Calculated properties

[scalar-relativistic Hartree-Fock] C–Zn pair (neutral atoms, isolated), collision: head-on, energy: CM frame, electronic state: lowest found (remark: not checked against measurements): distance of closest approach at 1000 eV = 0.3533 Å, distance of closest approach at 3000 eV = 0.217 Å
[B3LYP-D4/C-PCM with no outer waters] [Ge(C2H4NO2)(OH)4]- (solvent: water), octahedral, singlet, ligand bound by 1 amine N and 1 carboxyl O; ligand, in any protonation state: glycinate: d(O–H) of the most positively charged hydrogen = 0.968 Å, zero-point energy correction = 325.7 kJ/mol, CN_Ge = 6
[PBEsol] Sc-doped wurtzite GaN with Sc on 16.7% of cation sites, (0001) film, biaxial strain ε = +2%, one Ga40Sc8N48 quasirandom cell, lowest-lying unconstrained +P to −P path found, 48 f.u. (remark: not checked against measurements): polarisation switching barrier = 85.8 meV per formula unit
[LAK] Sr2Bi3 in No. 52, r²SCAN geometry, cell setting with c < b < a (remark: without dispersion, so weakly bound layers or chains may lie too far apart): Sharvin conductance per unit area through the (111) plane = 0.191 ×10¹⁵ S/m²
[CCSD(T)//ωB97X-D3(BJ)] F-loss channel forming GeCl⁻ in DEA to gaseous GeFCl (remark: not checked against measurements): E_th (thermochemical, 0 K) = 4.15 eV
[r2SCAN] amorphous In2O3, O atom (bonded to 3 In; 1.71 Å from the defect) at interstitial H (charge +1; as a hydroxyl; nearest metals In at 2.4 Å, In at 2.4 Å, In at 2.8 Å, In at 2.9 Å and In at 3.3 Å) (remark: not checked against measurements; a learned potential made the glass; without the cell's charged background, about 0.2 eV higher per unit of positive charge; with the core hole its sign may differ): initial-state O 1s core-level binding energy shift relative to the O average in the defect-free film = -0.33 eV, initial-state O 1s core-level shift (CLS) from the same atom's binding energy in the pristine structure = 0.42 eV
[r2SCAN+rVV10] H-covered Ge(110), reaction AsH3(g) + H* → AsH2* + H2(g) (exchange with a surface group; the two bonds swap partners) at a surface Ge atom, 1.36 nm² cell: r(As-Ge), bond formed, in the product geometry = 2.46 Å
[r2SCAN+rVV10] 4H-SiC(0001), with one H on each top Si atom, after adsorbing 6.1 HCl per nm², 0.98 nm^2 surface supercell (remark: a rebuilt layer, which a real surface needn't reach; from a provisional projection; on the hexagonally stacked one of this polytype's two terraces): avg. ICOHP (Si–C back bonds, intact), before modification, surface Si binding 1 added Cl = -7.02 eV, mean ICOHP of the intact Si–C back bonds after modification, for surface Si bonded to 1 added Cl = -7.30 eV